First-principles data

Formula  Case  Method  Remark  ΔBE(In 3d) relative to the In mean in the defect-free film [eV]
InGaZnO₄ (amorphous)  In atom (neighbours O at 2.03, 2.09, 2.11, 2.22 and 2.26 Å; nearest metal Zn at 3.07 Å; 2.07 Å from the defect) at an O vacancy (charge +2; the missing O was bonded to 3 In; nearest metals In at 2.1 Å, In at 2.2 Å, In at 2.2 Å, Zn at 3.0 Å and In at 3.2 Å)  HSE06 ΔSCF on r²SCAN geometries  not checked against measurements; a learned potential made the glass; without the cell's charged background, about 0.2 eV higher per unit of positive charge  0.30